DFT results

r²SCAN gives monoclinic NiCu5Zn (Cm, no. 8) a resistivity–mean free path product along the worst axis of 7.92 ×10⁻¹⁶ Ω m². r2SCAN + spin-orbit coupling gives rhombohedral In7S10 (R32, no. 155) a magnitude of the valence-band spin splitting of 0.00 meV and a conduction-electron spin splitting of 0.00 meV. r²SCAN gives hexagonal LaNi2Al (P63/mmc, no. 194) (remark: metallic, and in good metals electrons carry most of the heat) a K/μ of 2.50, a speed of longitudinal sound waves of 4.58 km s⁻¹, a S-wave velocity VS of 2.34 km s⁻¹, an average speed of sound of 2.62 km s⁻¹, a characteristic Debye temperature Θ of 295 K and a κL,min of 0.74 W/m·K. r²SCAN gives orthorhombic YbAgGa2 (Pnma, no. 62) an unscreened Drude plasma frequency ħω_p of 2.98 eV, a minimum Drude plasma frequency over polarization directions of 2.21 eV, a lowest plasmon frequency of 13.17 eV, a solar-weighted absorptance of an optically thick sample of 44 %, a luminous transmittance of a 10 nm thick film of 17 % and a hyperbolic bandwidth of 0.00 eV. r²SCAN predicts that monoclinic MnAu2Zn2 (C2/m, no. 12) has a principal component of the electric field gradient at the manganese site of 4.33 ×10²¹ V/m², an electric field gradient asymmetry η at the manganese nucleus of 0.11, a Mn quadrupolar coupling constant CQ (absolute value) of 34.6 MHz, a highest Mn NQR frequency of 10.3 MHz, a principal component of the electric field gradient at the zinc site of -2.05 ×10²¹ V/m² and an electric field gradient asymmetry η at the zinc nucleus of 0.03. r²SCAN gives WCr2 (Fd-3m) a W 5d PDOS per atom integrated over occupied states of 4.9, an occupied W 5d band center relative to the Fermi level of -2.78 eV, a Cr 3d PDOS per atom integrated over occupied states of 5.2 and an occupied Cr 3d band center relative to the Fermi level of -2.34 eV. r²SCAN gives tetragonal ErCu2Ge2 (I4/mmm, no. 139) a principal component of the electric field gradient at the copper site of -0.85 ×10²¹ V/m², an electric field gradient asymmetry η at the copper nucleus of 0.00, a Cu quadrupolar coupling constant CQ (absolute value) of 4.52 MHz, a highest Cu NQR frequency of 2.26 MHz, a principal component of the electric field gradient at the germanium site of 5.29 ×10²¹ V/m² and an electric field gradient asymmetry η at the germanium nucleus of 0.00. r²SCAN predicts that monoclinic CoNi2Bi2S2 (C2/m, no. 12) has a calculated electronic band gap Eg with SOC included of 0.00 eV.